Simulation summary

| Compound | Space group | Case | Theory | Remark | Result |
|---|---|---|---|---|---|
| Al9 Nb1 Ti2 | Immm, No. 71 | neutral point defect N_i, 36 atoms/cell | mBEEF | - | density of states N(E) averaged over approximately E_F ± 0.4 eV 0.303 states/eV per atom |
| Co1 Ni4 Pd3 | I4/mmm, No. 139 | - | HSE06 | doubtful: the run may have ended in a false, metastable or unconverged electronic or spin state | density of states N(E) averaged over approximately E_F ± 0.2 eV 0.413 states/eV per atom; degree of spin polarisation around E_F -49.45 %; largest on-site spin moment 2.201 Bohr magnetons |
| Cr2 N1 Rh1 | P-6m2, No. 187 | neutral point defect Cr_Rh, 36 atoms/cell | BEEF-vdW | - | density of states N(E) averaged over approximately E_F ± 0.4 eV 0.927 states/eV per atom |
| BaCuGe3 | I4mm | (100) surface, 4.5 Å film | PBEsol | - | γ_surf 0.74 J m-2 |
| Al1 C1 N1 Si1 | P3m1, No. 156 | point defect Bi_Si, 1 of 18 replaced | r2SCAN | - | cell spin magnetic moment 1 Bohr magnetons; largest on-site spin moment 0.208 Bohr magnetons |
| Al1 La2 O6 Sc1 | R3, No. 146 | neutral point defect Al_i, 30 atoms/cell | HSE06 | - | calculated largest energy gap near the Fermi level 2.184 eV; calculated electronic gap between occupied and empty levels 0.000 eV |
| Al23 Cu12 Ga1 Ir12 | Cmm2, No. 35 | - | r2SCAN | - | density of states N(E) averaged over approximately E_F ± 0.4 eV 0.088 states/eV per atom |
| K1 Na2 P1 | Pmmn, No. 59 | - | evGW0@r²SCAN | - | calculated E_g (direct) 1.087 eV |
| Au1 O2 Y1 | R-3m, No. 166 | neutral point defect V_Au, 28 atoms/cell | r2SCAN | doubtful | calculated largest energy gap near the Fermi level 3.455 eV |
| Cu2HfSe3 | C2/m | (110) surface, 3.7 Å film | r2SCAN | - | E_vac − E_VBM 5.61 eV |
| Cs1 Te1 | Pbam, No. 55 | - | r2SCAN | - | calculated largest energy gap near the Fermi level 1.322 eV; calculated electronic gap between occupied and empty levels 1.322 eV |
| Hf2 Ni2 Ti1 | Immm, No. 71 | - | PET-OMat-S (machine-learned potential) | without LO-TO splitting | ω_max(Γ) 262 cm^-1 |
| Ir3 Mg2 Zr1 | Cmmm, No. 65 | (010) surface plane, 13.4 Å thin film | optB88-vdW | - | density of states N(E) averaged over approximately E_F ± 0.2 eV 0.524 states/eV per atom |
| Hf3 Se10 Zr2 | - | neutral point defect V_Se (site 3 of 5) in a sheet, 30 atoms/cell | MS1 | - | electron work function 4.74 eV |
| Ba1 Ca1 In1 Zn1 | F-43m, No. 216 | neutral point defect H_i, 32-atom host supercell, chemical potentials taken from the elemental phases | PBEsol | - | energy of formation -0.32 eV |
| Zn2Sn2PSb3 | C2 | In substituting for Sn, 1 in 8 | r2SCAN | - | calculated largest energy gap near the Fermi level 0.247 eV; calculated electronic gap between occupied and empty levels 0.000 eV |